DFT results

compound	space group	system	theory	remark	result
amorphous In-Zn-O with In:Zn = 2:1	-	O atom (bonded to 4 In; 2.75 Å from the defect) at interstitial H (charge -1; as H on metal; nearest metals In at 1.9 Å, In at 2.0 Å, In at 2.2 Å, In at 3.0 Å and Zn at 3.3 Å)	r2SCAN meta-GGA	not checked against measurements; a learned potential made the glass; usually not the lowest form at this charge; includes a lasting rearrangement of the glass; without the cell's charged background, about 0.2 eV higher per unit of positive charge; with the core hole its sign may differ	ΔEB(O 1s, initial state) with respect to the pristine-film O average 0.36 eV; initial-state O 1s core-level shift (CLS) from the same atom's binding energy in the pristine structure 0.11 eV
alpha-Al2O3	R-3c	Pb on Al's site, charge 0, spin 1/2, about C3 symmetry, nucleus: O with 3 Al at 1.84 to 1.96 Å and 1 Pb at 2.33 Å, 2.33 Å from the atom with the most spin, mean of 3 alike	HSE06 hybrid DFT	-	principal component of A(¹⁷O) with the smallest absolute value -15.9 MHz; intermediate-magnitude principal value of the ¹⁷O hyperfine tensor -16.0 MHz; oxygen-17 hyperfine interaction tensor eigenvalue farthest from zero -39.0 MHz; core contribution to the ¹⁷O Fermi contact term 5.95 MHz
wurtzite GaN	P63mc	Mg on Ga's site next to P on N's site, in its lowest form at each charge	HSE06 hybrid DFT	the pair may not be bound; not checked against measurements	(0/-1) charge transition level above the VBM at -1.5% hydrostatic volume change 1.096 eV; (0/-1) charge transition level above the VBM at +1.5% hydrostatic volume change 1.074 eV; defect level E(0/-1) − Ev, (001) biaxial strain of -2% 0.864 eV; defect level E(0/-1) − Ev, (001) biaxial strain of +2% 1.126 eV; thermodynamic transition level ε(0/-1) relative to the valence band maximum, uniaxial stress along [100] giving -1% strain 1.013 eV; thermodynamic transition level ε(0/-1) relative to the valence band maximum, uniaxial stress along [100] giving +1% strain 1.082 eV
V_O near the SiO2/Si(001) interface	-	0.1 Å into the Si from interface 1, total charge +1, reaction: Si-H-Si → Si-Si + H on a nearby anion	HSE06 hybrid DFT	one path at one site in one model; more than one step, with one saddle converged; not checked against measurements	energy barrier from the initial state to the transition state 1.39 eV
gallium monophosphide (GaP)	-	sulfur-sulfur pair (S(P)–S(P)), charge +1, spin 1/2, about C2v symmetry, nucleus: P with 4 Ga at 2.36 Å, 5.97 Å from the atom with the most spin, mean of 4 alike	DD-PBE0 on HSE06 geometries	this charge is never the stable one	local spin population from Voronoi analysis 0.009 electrons
gas-phase dissociative ionization e⁻ + P(OH)(OiPr)2 → P(OiPr)2 + OH⁺ + 2 e⁻	-	-	B2GP-PLYP-D3(BJ)//ωB97X-D3(BJ)	not checked against measurements	thermochemical threshold Eth(0 K) 17.30 eV
O-vacancy defect near the interface of an amorphous Y2O3 film on amorphous SiO2	-	4.3 Å into the amorphous SiO2 from interface 1, at a site bonded to 2 Si, Fermi level at the VBM of amorphous Y2O3, against O2 molecules	HISS	one site in one model; not checked against measurements	E^f (q = +1) 4.86 eV; E^f (q = 0) 5.82 eV
4H-SiC(000-1) slab whose top C atoms each carry one H, after adsorbing 2.0 HF per nm²	-	0.98 nm² cell	r²SCAN+rVV10	a rebuilt layer, which a real surface needn't reach; on the hexagonally stacked one of this polytype's two terraces	average Bader charge on added H atoms coordinated to 1 C -0.04 e; mean H-C bond length for added H bonded to 1 C 1.089 angstrom
α-cristobalite SiO2(101) with 4.9 single silanols per nm²	-	surface O atom (bonded to Si, and to Ir of the adsorbate; 0.4 Å below the adsorbate-free surface's top heavy atom) beside the adsorbed product of the step O-H* + Ir(MeCp)(chd) → O-Ir(chd)* + MeCpH (chd = 1,3-cyclohexadiene), coverage 0.61 per nm²	r²SCAN on r²SCAN+rVV10 geometries	the product may have lower forms	net Bader charge of the oxygen atom in the ground state -1.37 e; atoms-in-molecules (AIM) charge on O with the core vacancy present and its charge counted -0.82 e
bare wurtzite ZnO(10-10)	-	ordered monolayer of the carboxylic acid C7H5F9O2 (R-COOH → RCOO* + H*, R = 1H,1H,2H,2H-perfluorohexyl, H* on a surface anion), 1.99 molecules per nm², 1 per cell	optB88-vdW on rev-vdW-DF2 geometries	this kind of calculation missed its lab check; such changes were mostly too negative	ΔWF upon coating (vacuum-level offset, band bending not included) 0.12 eV
tantalum disilicide (TaSi2)	P6222	free-standing 1.75 nm thick (0001) film, 8 atomic layers, 300 K, current along [10-10]	PBEsol on rescaled r²SCAN geometries	not checked against measurements	width-normalized ballistic conductance at ΔEF = -0.2 eV 8.76 G₀/nm; width-normalized ballistic conductance at ΔEF = -0.1 eV 10.0 G₀/nm; width-normalized ballistic conductance at ΔEF = +0.1 eV 10.0 G₀/nm; width-normalized ballistic conductance at ΔEF = +0.2 eV 10.2 G₀/nm
•Ge≡Ge3 defect near the SiO2/Ge(001) interface	-	1.1 Å into the Ge from interface 2, total charge 0, reaction: Ge• + HF → Ge-F + H	RPBE + transition-state theory with a kT/h prefactor	one path at one site in one model; a route with other bond changes is lower; not checked against measurements	log10 kf (kf in s⁻¹, ZPE-corrected) at 125 °C -13.0; log10 kf (kf in s⁻¹, ZPE-corrected) at 400 °C -2.2; log10 k_−1 (k_−1 in s⁻¹, reverse step, ZPE-corrected) at 125 °C 9.9; log10 k_−1 (k_−1 in s⁻¹, reverse step, ZPE-corrected) at 400 °C 11.4
bare (010) surface of NiSi (space group Pnma, b < a and b < c)	-	surface Ni atom (bonded to 4 Si, and to S of the adsorbate; 0.3 Å above the adsorbate-free surface's top heavy atom) beside intact adsorbed BuSH, coverage 0.89 per nm²	PBEsol ΔSCF on r²SCAN+rVV10 geometries	its lab check passed, but had no case like this; the thin slab distorts; the surface is metastable, as it has a lower form; its calibration, in a metal, may not carry over; at best metastable, as a reacted form is lower	BE(Ni 2p3/2) relative to the Fermi edge with single-line experimental calibration 853.05 eV
freestanding monolayer h-BN	-	one impact of a neutral 25 eV Ar atom, incident along the normal, on a line that passes 0.08 Å from N at the top and 1.38 Å from B at the top, slab at 0 K	r²SCAN molecular dynamics	not checked against measurements; one trajectory, not a mean	reflected Ar kinetic energy 2.65 eV; fraction of incident energy retained by the reflected Ar 10.6 %; Ar reflection angle (from the surface normal) 7 degrees; angle between the incident and final velocities of the scattered Ar 173 degrees
diamond cubic Si	Fd-3m	interstitial C, net spin 0 μB at charge 0 and 1 μB at charge -1	HSE06 hybrid DFT	such values missed their lab check	reorganisation energy λ for q = 0, starting at the q = -1 equilibrium geometry 0.17 eV; Huang–Rhys factor on the q = 0 potential energy surface, starting from the q = -1 structure 7.5; ħω_eff, charge state q = 0, along the 0/-1 configuration coordinate 22 meV; reorganisation energy λ for q = -1, starting at the q = 0 equilibrium geometry 0.06 eV; Huang–Rhys factor on the q = -1 potential energy surface, starting from the q = 0 structure 3.3; ħω_eff, charge state q = -1, along the 0/-1 configuration coordinate 19 meV
clean (0001) surface of hexagonal La2O3	-	F atom (in C4F3; bonded to C; F-C 1.33 Å) of reacted hexafluorobutadiene (split into 3 × F (on La) and C4F3 (on La and O)), coverage 0.83 per nm²	r²SCAN+rVV10	other products may be lower	height z (z = 0 at the top heavy atom of the adsorbate-free surface) 3.3 angstrom
germanium (Ge)	Fd-3m	Pd on Ge's site at the perfect screw dislocation, Burgers vector 1/2⟨110⟩, line along ⟨110⟩, core structure: glide set, reconstructed with a double period, one defect per 16.1 Å of line	dielectric-dependent r²SCAN hybrid on r²SCAN geometries	the same calculation in r2SCAN missed its lab check in Si; an electronic state is unsure	dislocation binding energy of the defect with charge 0, positive if attractive 1.43 eV
amorphous In-Zn-O with In:Zn = 5:1	-	In atom (neighbours O at 2.15, 2.17, 2.21, 2.25 and 2.30 Å; H at 1.88 Å; nearest metal In at 3.07 Å; 1.88 Å from the defect) at an O vacancy holding one H (charge +1; as H on metal; the missing O was bonded to 3 In; nearest metals In at 1.9 Å, In at 2.0 Å, In at 2.1 Å, Zn at 3.5 Å and In at 3.5 Å)	r²SCAN ΔSCF	not checked against measurements; a learned potential made the glass; without the cell's charged background, about 0.2 eV higher per unit of positive charge	core-electron binding energy shift ΔCEBE of In 3d from the In mean in the defect-free film 0.18 eV
indium monophosphide (InP)	-	oxygen-beryllium pair (O(P)–Be(In)), charge 0, C3v symmetry, local vibrational mode: the 6th highest of 8, in a phonon gap	r2SCAN meta-GGA	its lab check passed, but had no case like this	harmonic frequency ω 256 cm-1; harmonic LVM frequency with the defect's ¹⁶O replaced by ¹⁸O 255 cm-1
amorphous Ga-Zn oxide (Ga:Zn = 2:1)	-	Ga atom (bonded to 4 O; 3.57 Å from the defect) at an O vacancy (charge 0; the missing O was bonded to 3 Ga; nearest metals Ga at 1.6 Å, Ga at 1.7 Å, Zn at 3.4 Å, Zn at 3.4 Å and Ga at 3.5 Å)	r2SCAN meta-GGA	such values missed their lab check; a learned potential made the glass; includes a lasting rearrangement of the glass	⁷¹Ga quadrupolar coupling constant C_Q -24.0 MHz; asymmetry parameter η of the electric field gradient tensor 0.20
amorphous In-Ga-Zn-O (In:Ga:Zn = 2:1:3)	-	Zn atom (bonded to 4 O at 1.93 to 2.03 Å), defect-free, quenched sample 5	r2SCAN meta-GGA	such values missed their lab check; a learned potential made the glass	⁶⁷Zn C_Q 15.3 MHz; asymmetry parameter η of the electric field gradient tensor 0.65
unsupported w-AlN(0001) film (P6_3mc, 6 cation layers)	-	2×2 cell, with 4 × (NH2⁻ added on the positive face and H⁺ added on the negative face) per 33 Å² cell	r²SCAN+rVV10	not checked against measurements; unsure, as the film's gap is nearly or fully closed in r2SCAN+rVV10; includes the effect of the field from its faces' net charge; the bare film is only metastable	E(products) − E(reactants) per pair of charges put on the faces when the bare slab takes up NH3 -3.139 eV
dissociation of adsorbed Co(CO)(NO) into adsorbed Co(NO) and CO on the Al/Co-terminated CoAl(110) surface bearing 11.0 O atoms per nm²	-	0.91 nm² cell	rev-vdW-DF2	this method missed its lab check on clean surfaces' barriers; the surface itself rearranges; the layer rearranges into a higher form than its reference, and a lower one may exist; the program warned about an electronic state	reverse reaction barrier with respect to separately adsorbed products 0.97 eV
the reaction AlH3(N(CH3)3)* → AlH2(N(CH3)3)* + H* on Al-terminated RuAl(100) precovered with 2.5 Me-amd per nm²	-	1.61 nm² cell, Me-amd: N,N'-dimethylacetamidinate	r²SCAN+rVV10//rev-vdW-DF2	the same calculation in rev-vdW-DF2 missed its lab check on clean surfaces' barriers	barrier height from the adsorbed reactant to the transition state 0.90 eV
bare W(110)	-	C atom (in C8H23HfN4; bonded to 3 H and N; one of 7 alike) of reacted Hf(NMe2)4 (split into C8H23HfN4 (on W) and H (on W)), coverage 0.88 per nm²	PBEsol ΔSCF on r²SCAN+rVV10 geometries	not checked against measurements; other products may be lower	core-level C 1s binding-energy shift (relative to C bonded to 3 H and N in gaseous Hf(NMe2)4, a mean over 8 such atoms, after adding the adsorbate-free surface's work function) -0.49 eV
V_O in amorphous In-Ga-O (In:Ga = 3:1 at. ratio)	-	180-atom sample no. 2	HISS	a learned potential made the glass; not checked against measurements	long-range migration barrier from the lowest-energy site, charge state +2 1.89 eV
amorphous Ga-Zn-O with Ga:Zn = 1:2	-	O atom (bonded to 4 Zn; 3.33 Å from the defect) at interstitial H (charge +1; as a hydroxyl; nearest metals Zn at 2.4 Å, Zn at 2.5 Å, Zn at 2.6 Å, Zn at 3.2 Å and Zn at 3.2 Å)	r2SCAN meta-GGA	such values missed their lab check; a learned potential made the glass; the sign means little, as η is near 1	¹⁷O quadrupole coupling C_Q (eQV_zz/h) -2.63 MHz; asymmetry parameter η of the electric field gradient tensor 0.97
hydroxylated rutile SnO2(110), with 4.7 terminal OH and 4.7 bridging OH per nm²	-	adsorbed product of the step OH* + HCOOH → O2CH* + H2O, coverage 0.78 per nm²	r²SCAN on r²SCAN+rVV10 geometries	the product may have lower forms	ΔE_vac relative to the adsorbate-free surface 0.01 eV
In adatom on freestanding pristine 1H-WSe2 monolayer, biaxially stretched by 6%	-	-	r²SCAN+rVV10	not checked against measurements	energy barrier for passing through the monolayer from the landing site 2.80 eV
Au on Hf's site in amorphous Hf41Si11N48	-	mean over sites	r2SCAN meta-GGA	not checked against measurements; a learned potential made the glass; some hops end in hardly any well; sites were chosen for an easy hop of the host's atom	activation barrier for a jump into an adjacent vacant Hf site 0.60 eV
hydroxylated β-Ga2O3(010) with 5.8 terminal and 5.8 bridging OH/nm²	-	reaction O-H* + Ga(acac)3 → O-Ga(acac)2* + Hacac (first ligand exchange), 1.37 nm² cell	rev-vdW-DF2//r²SCAN+rVV10	not checked against measurements; a bond of the adsorbed molecule has already changed; that state lies past the path's highest saddle	adsorption energy of the reactant before it reacts (negative values mean binding) -1.11 eV
bulk MnCl2	R-3m	etch reaction MnCl2(s) + 2 PEt3(g) → MnCl2(PEt3)2(g)	r²SCAN+rVV10	-	overall reaction energy, normalized per atom removed -0.20 eV